Calculated properties

| Compound | Symmetry | System | Functional | Remark | Result |
|---|---|---|---|---|---|
| AlSiTe3 | C2/m | - | r2SCAN+rVV10 | - | lattice constant a 6.855 Å; lattice constant b 11.88 Å; lattice constant c 7.531 Å; density 4.972 g/cm³; mean distance to the nearest neighbour 2.530 Å; β of the conventional cell 107.5 ° |
| Ba2Eu2InGa3Al4 | I4mm | - | DFT (PBEsol) | - | elastic constant C13 25.60 GPa; elastic constant C33 43.45 GPa; elastic constant C44 20.65 GPa; largest spin moment on one atom 6.847 μB; Poisson's ratio (Hill average) 0.229; longitudinal speed of sound in a polycrystal 3.496 km/s |
| Ca4O7SeSn2 | Pm | - | r2SCAN meta-GGA | - | lowest optical phonon at the zone centre (negative if imaginary) 79.05 cm⁻¹ |
| ordered Cd0.5Hg0.5Te | P-4m2 | at a pressure of 8 GPa | Stillinger-Weber (force field) | without LO-TO splitting | highest zone-center phonon 227 cm⁻¹ |